First-principles data

rev-vdW-DF2 predicts that lithium tetrabromoaluminate (space group Cmcm) has a formation energy of -1.29 eV per atom.
In experiments on NaAsS2 (monoclinic, P21/c), the density is 2.86 g/cm³ (directly measured density). DFT (r2SCAN) predicts that NaAsS₂ (space group Cc) has a density of 2.83 g/cm³, an energy above competing phases of -42 meV/atom and a cohesive energy of 3.18 eV/atom.
r2SCAN, of the electrons alone gives La₂CI₂ (space group R-3m) a birefringence of 0.672 and a refractive index of 2.807.
DFT (LDA) predicts that Sc6Nb2C5 (space group R-3m) has a volume of 14.5 Å³ per atom.
DFT (r2SCAN) predicts that NaZr2S3 (space group P-3m1) has a volume of 19.3 Å³ per atom.
r2SCAN+rVV10 predicts that Sn₂WO₆ (space group P3) has a formation energy of -1.88 eV per atom.
r2SCAN+rVV10 predicts that SrZnBi₂ (space group I4/mmm) has a magnetic moment of 0.00 μB per atom.
DFT (r2SCAN) gives K2NiF4-type potassium tetrafluorozincate a formation energy of -2.87 eV per atom.
hybrid DFT (HSE06) predicts that Zn2GeMo2O8 (space group P63cm) has a theoretical least direct gap of 3.05 eV.
r2SCAN+rVV10 predicts that Na2TiSe2S (space group Imm2) has an energy above competing phases of 9 meV/atom.
DFT (r2SCAN) predicts that Sc₂NiGa (space group Fm-3m) has a volume of 17.2 Å³ per atom.
DFT (r2SCAN) gives ScBe2 (space group P6/mmm) a formation energy of -0.05 eV per atom.